Computed values

Crystal	Symmetry	Case	Method	Remark	Result
Rb2MgI3Cl	Immm	-	r2SCAN	-	formation energy from the elements -1.79 eV per atom
monoclinic AlCdAgTe3	Cm	-	PBEsol	-	θ_D from the mean sound velocity 177.9 K
triclinic Sc2Y5LaO12	P1	-	SG4	-	conduction-band effective mass 0.59 mₑ
orthorhombic PbSi4C	Imm2	uniaxially strained by -3.6% along [010], zero transverse strain	HSE06	-	calculated electronic band gap 0.00 eV
L10 AuCu	P4/mmm	-2.4% uniaxial strain along [001]	N12	-	D(E) averaged from about 0.2 eV below to about 0.2 eV above E_F 0.290 states/eV per atom
orthorhombic Al4PAs3	Amm2	at 2 gigapascals	WC	-	atomic volume 21.7 Å3/atom
trigonal MnTiTe4	P-3m1	at 1 gigapascals	r²SCAN+rVV10	without LO-TO splitting	highest-frequency Γ mode without LO–TO splitting 278 1/cm
orthorhombic K3HF2	Immm	-	HSE06	-	calculated direct band gap 5.979 eV; direction-averaged hole mass m_h (harmonic mean) 2.350 mₑ